Crystal & Symmetry & Method & Average Ac Bader charge [e] & Average O Bader charge [e] & Average N Bader charge [e] & Average Se Bader charge [e] \\
\hline
Ac$_3$ONSe$_2$ & C2/m & r2SCAN+rVV10 & 2.03 & -1.45 & -1.85 & -1.40 \\